Calculated properties

bare monoclinic HfO2(-111), ordered monolayer of the carboxylic acid C12H25NO2 (R-COOH → RCOO* + H*, R = 11-aminoundecyl, H* on a surface anion), 4.58 molecules per nm², 2 per cell
functional: rev-vdW-DF2
remark: this kind of calculation missed its lab check; such tilts were far too large
mean tilt of the tails from the surface normal: 41.5 degrees

hydroxylated α-quartz SiO2(10-10) with 7.6 vicinal silanol groups per nm², C atom (bonded to 3 H and Al; C-Al 1.98 Å; one of 2 alike) of intact adsorbed AlMe3, coverage 0.76 per nm²
functional: r2SCAN ΔSCF on r2SCAN+rVV10 geometries
remark: not checked against measurements
core-level C 1s binding-energy shift (relative to C bonded to 3 H and Al in gaseous AlMe3): -0.70 eV
initial-state part of the C 1s shift (relative to C bonded to 3 H and Al in gaseous AlMe3): 0.00 eV
final-state (screening) part of the C 1s shift (relative to C bonded to 3 H and Al in gaseous AlMe3): -0.70 eV

solid vanadium 2,4-pentanedionate (V(C5H7O2)3), molecular crystal, space group P21/c
functional: r2SCAN-D4//rev-vdW-DF2
remark: the same calculation in rev-vdW-DF2 missed its lab check on differences between like compounds
static sublimation energy (no vibrations): 130.8 kJ/mol
sublimation enthalpy at 298 K: 125.5 kJ/mol
D4 dispersion part of the static sublimation energy: 78.6 kJ/mol

amorphous ZrO2 film on amorphous Al2O3, Zr atom (bonded to 6 O at 2.04 to 2.31 Å; 2.5 Å from the defect's centre; 4.1 Å into the amorphous ZrO2 from the interface) at an O vacancy (charge +2; 5.6 Å into the amorphous ZrO2 from the interface) in a stack
functional: PBEsol ΔSCF on HSE06 geometries
remark: atoms' shifts narrowly missed their lab check; one small model of the interface; includes a wider rearrangement of the stack
core-level Zr 3d binding-energy shift (relative to the same atom without the defect): 0.14 eV
initial-state part of the Zr 3d shift (relative to the same atom without the defect): 0.09 eV
final-state (screening) part of the Zr 3d shift (relative to the same atom without the defect): 0.05 eV

interstitial O near the interface of amorphous Al2O3 on bixbyite In2O3(001), 0.0 Å into the amorphous Al2O3 from interface 2, bonded to 1 Al + 1 In + 1 O at charge +2, bonded to 4 In at charge -2
functional: HSE06 hybrid DFT
remark: one site in one model; the defect moves or rebonds away from this site; its depth differs with its charge; this method missed its lab check
effective correlation energy U (charge 0): 2.04 eV
effective correlation energy U (charge -1): -0.94 eV

Ag at the Σ7 symmetric tilt GB with (321) boundary plane and [-111] rotation axis in fcc Ir, one solute atom per 0.83 nm²
functional: r2SCAN meta-GGA
remark: only its sign was checked against measurements
Rice-Wang change in the work of separation per solute atom (negative if embrittling) (solute at its most stable site on either fracture surface): -1.90 eV
change in the work of separation per area (solute at its most stable site on either fracture surface): -0.37 J/m²

the reaction (CH3)2NNH2* → N(CH3)2* + NH2* on Mo(110) precovered with 10.7 CO per nm², 1.12 nm² cell
functional: r2SCAN+rVV10//rev-vdW-DF2
remark: the same calculation in rev-vdW-DF2 missed its lab check on clean surfaces' barriers
activation barrier from the adsorbed reactant: 1.03 eV
energy of the transition state less that on the clean surface, both relative to the gas: 1.00 eV

amorphous In-Ga oxide (In:Ga = 1:2), O atom (neighbours Ga at 1.81 Å (which has 4 O), Ga at 1.87 Å (6 O), Ga at 1.93 Å (5 O)), defect-free, quenched sample 2, 1 eV broadening, energy scale calibrated to ZnO's measured peak
functional: r2SCAN with a full core hole
remark: not checked against measurements; a learned potential made the glass
peak cross-section of the O K-edge absorption (1st of 2 peaks): 1.14 Mb
peak cross-section of the O K-edge absorption (2nd of 2 peaks): 0.56 Mb

surface reaction CH2OH_ads → HCHO_ads + H_ads on RuAl(110), Al/Ru termination
functional: harmonic transition-state theory on r2SCAN+rVV10//rev-vdW-DF2
remark: the same calculation in rev-vdW-DF2 missed its lab check on barriers; the slab's lower magnetic state isn't used
log10 of the forward rate constant in s⁻¹ (200 °C): 6.4
log10 of the forward rate constant in s⁻¹ (300 °C): 7.7
log10 of the forward rate constant in s⁻¹ (400 °C): 8.6
log10 of the backward rate constant in s⁻¹ (300 °C, per site at unit coverages): -2.4

clean (10-10) facet of GaN, ordered monolayer of the thiol C6H5F9S (R-SH → RS* + H*, R = 1H,1H,2H,2H-perfluorohexyl, H* on a surface anion)
functional: optB88-vdW on rev-vdW-DF2 geometries
remark: not checked against measurements; a small difference, which magnifies errors
reaction energy per added molecule (on going from 2.03 to 2.43 per nm², negative if favourable): -3.0 eV
reaction energy per added molecule (on going from 2.43 to 3.04 per nm², negative if favourable): -3.6 eV

short-circuited CoAl/PbZr0.5Ti0.5O3/CoAl (001) heterostructure with Co-terminated CoAl and with PbZr0.5Ti0.5O3 in the tetragonal P4mm phase, 16 cation planes thick, ending in (Zr,Ti)O2 below and PbO above, ordered alloy, CsCl-type CoAl strained to fit the film, abrupt single-domain model, polarized away from the top interface, planes counted from the interface that the polarization points away from
functional: r2SCAN+rVV10
remark: not checked against measurements
mean cation Bader charge in cation plane 13: 1.40 e
mean cation Bader charge in cation plane 14: 2.47 e
mean cation Bader charge in cation plane 15: 1.40 e
mean cation Bader charge in cation plane 16: 2.11 e

[La(C2H4NO2)(OH)(H2O)6]⁺ cation in water, square antiprismatic, singlet, ligand bound by 1 carboxyl O; ligand, in any protonation state: glycinate
functional: ωB97M-V/SMD//B3LYP-D4 with 12 explicit outer waters
total intrinsic atomic orbital charge on the outer waters: 0.02 e

rutile GeO2 (P42/mnm), Rh on Ge's site, charge 0, spin 1/2, about D2h symmetry, nucleus: Ge with 6 O at 1.86 to 1.92 Å, 2.9 Å from the atom with the most spin, mean of 2 alike
functional: DD-PBE0 on HSE06 geometries
quadrupole coupling eQVzz/h of ⁷³Ge: -22.2 MHz
net spin on the atom (in its Voronoi cell): -0.001 electrons

RhAl (Pm-3m), Nb migration by the vacancy mechanism, on Al's site, paired with a vacancy of Al
functional: r2SCAN meta-GGA
Bader charge of Nb (at the transition state): 1.43 e
magnetic moment of Nb (at the transition state): 0 μB
relaxation volume (at the transition state): 6.1 Å³
shortest Nb-Rh distance (at the transition state): 2.37 Å

gas-phase reaction of Si(CH3)3(N(CH3)2) with HBr giving SiBr(CH3)3 and HN(CH3)2
functional: PBE0-D3(BJ)//ωB97X-D3(BJ)
remark: the same calculation in ωB97M-V missed its lab check on activation energies
transition-state enthalpy at 298 K (relative to the separated reactants, singlet path, step 2 of 2): -2.5 kJ/mol

zircon (ZrSiO4), (V(Zr) + H(i)) complex, charge -1, C1 symmetry, local vibrational mode: the 3rd highest of 3, in a phonon gap
functional: r2SCAN meta-GGA
remark: its lab check passed, but had no case like this; may lie within the host's longitudinal optical band
isotope shift of the harmonic wavenumber (¹⁸O in place of ¹⁶O at the defect's O): -7.6 cm-1

ordered Hf0.5Zr0.5O2 (#7), Ta(Hf) defect, polar orthorhombic phase, Hf and Zr in alternate (001) planes, charge 0, spin 1/2, about C1 symmetry, nucleus: Ta with 7 O at 2.03 to 2.27 Å, part of the defect and with the most spin
functional: HSE06 hybrid DFT
net spin on the atom (in its Voronoi cell): 0.696 electrons
net s spin on the atom (in its PAW sphere): 0.082 electrons
net p spin on the atom (in its PAW sphere): 0.001 electrons
net d spin on the atom (in its PAW sphere): 0.693 electrons
net f spin on the atom (in its PAW sphere): 0.001 electrons

Au (Fm-3m), Re on Au's site at the 1/2⟨110⟩ 60° dislocation, Burgers vector 1/2⟨110⟩, line along ⟨110⟩, glide plane (111), one defect per 8.7 Å of line
functional: RPBE on PBEsol geometries
remark: the same calculation in r2SCAN missed its lab check in other metals; relaxed with another moment than this method's; only the best place tried, as it's hardly bound or is repelled
binding energy to the dislocation (positive if they attract): 0.05 eV

rutile TiO2 (#136), Mo(i) defect
functional: r2SCAN with HSE06 band edges
remark: a lower state may be missing; a further charge may be stable
highest stable charge: 6 e
lowest stable charge: 0.00 e

rhombohedral AlLaO3, (N(O) + N(O)) complex, charge +3, C1 symmetry, atom: the other of the defect's two N, with 1 N, 1 Al and 2 La as neighbours
functional: r2SCAN meta-GGA
single-atom (Einstein) wavenumber (stiffest axis, with all other atoms held): 1301 cm-1
single-atom (Einstein) wavenumber (middle axis, with all other atoms held): 532 cm-1
single-atom (Einstein) wavenumber (softest axis, with all other atoms held): 345 cm-1

Ni (#225), freestanding NW (wire axis ∥ [110], D = 0.87 nm), 14 atoms per repeat
functional: GGA-PBEsol
remark: this method missed its lab check on elements' work functions
work function: 4.80 eV

O-site Cl in amorphous Ga-Zn mixed oxide ([Ga]:[Zn] = 1:2)
functional: HSE06 (relaxed in HSE06)
remark: a learned potential made the glass; not checked against measurements; a lower hop is often missed; one hop doesn't show how mobile it is
standard deviation over sites of the lowest single-hop barrier (charge +1, Cl moves to another place): 0.50 eV

Zr diffusion along the coincidence interface of Cu(111) with Al-terminated α-Al2O3(0001), matched at 13:4 surface cells, rotated by 13.9°, Al2O3 strained by -4.2% and -4.2%
functional: GGA-PBEsol
remark: the same calculation in r2SCAN missed its lab check; an idealized interface; metastable, as the host can rebuild around the defect; the cell's two interfaces act on each other across the thin layer
segregation energy from its most stable site in bulk Cu (negative if bound): -2.90 eV

anatase TiO2 with 4 Zn for Ti and 8 Sb for Ti in 12 formula units, lowest arrangement found, stress-free, space group Cm
functional: HSE06 on r2SCAN+rVV10 geometries
remark: not checked against measurements
calculated band gap: 2.36 eV

alpha-Al2O3 (#167), (C(Al) + Zn(Al)) complex, charge -1, spin 1/2, about C1 symmetry, nucleus: Zn with 6 O at 1.92 to 2.20 Å, part of the defect, 2.84 Å from the atom with the most spin
functional: HSE06 hybrid DFT
quadrupole coupling eQVzz/h of ⁶⁷Zn: 17.6 MHz
field-gradient asymmetry η: 0.67
net spin on the atom (in its Voronoi cell): 0.001 electrons

ordered Ga0.25Al0.75P (#215), Ni(i) defect, an ordered alloy
functional: HSE06 hybrid DFT
remark: a lower state may be missing; this method missed its lab check
highest stable charge: 1 e
lowest stable charge: 0.00 e

cubic GaAs, Co(i) defect, charge +1, 2 unpaired electrons, no free-carrier scattering, 1e20 defects/cm³
functional: PBEsol (partly with r2SCAN force constants) + T-matrix and Boltzmann transport
remark: the same calculation in r2SCAN missed its lab check on dopants that give free carriers; the defect's scattering is probably a little low; leaves out scattering by the defect's spin or reorientation
lattice thermal conductivity at 300 K (with only the defect's force-constant change, as if it had no mass): 26.9 W/(m K)

RuO2 (110) surface, no adsorbates, etch step *OH + *OH → *O + H2O(g) (H2O forming from OH and a neighbouring OH; once the site has reacted with 2 HBr), 1.18 nm² cell
functional: r2SCAN+rVV10
remark: not checked against measurements; r2SCAN+rVV10's magnetism here may be an artefact; the initial surface may have a lower form
reaction energy (to the separated products): 3.14 eV
reaction energy (to the adsorbed products, before desorption): 1.05 eV

Ni(CH3NC(CH3)NCH2) on the Al-terminated NiAl(100) surface
functional: RPBE//rev-vdW-DF2
remark: the same calculation in rev-vdW-DF2 missed its lab check
formation energy (against Ni(s), CH4(g), NH3(g) and H2(g)): 3.87 eV

amorphous InGaZnO4 surface with 6.9 OH groups per nm², band of the bend of OH bonded to Ga and In (the higher in wavenumber of 2 such; one mode per cell) at the reacting site before the step O-H* + Si(OEt)4 → O-Si(OEt)3* + EtOH, 1.2 nm² cell
functional: r2SCAN+rVV10
remark: not checked against measurements; one small patch, and a learned potential made the glass
infrared intensity (per cell, field normal to the surface): 8.5 km/mol

dissociation step c-CH(O)CHCHCHCH(ad) → c-C5H5(ad) + O(ad) on rhodium (100)
functional: rev-vdW-DF2
remark: this method missed its lab check
activation barrier from the adsorbed reactant: 0.69 eV

cubic Y2O3, Cu(Y) defect, charge +2, spin 1, on the Y site with 6 O at a mean 2.28 Å, about C1 symmetry, nucleus: O with 1 Cu at 1.90 Å and 3 Y at 2.30 to 2.51 Å, 2.94 Å from the atom with the most spin
functional: HSE06 hybrid DFT
remark: a lower, rearranged state exists
isotropic ¹⁷O hyperfine coupling a: -2.78 MHz
axial ¹⁷O hyperfine coupling b (A∥ = a + 2b): -3.15 MHz
quadrupole coupling eQVzz/h of ¹⁷O: -7.06 MHz
field-gradient asymmetry η: 0.31
net spin on the atom (in its Voronoi cell): 0.034 electrons
net s spin on the atom (in its PAW sphere): 0.001 electrons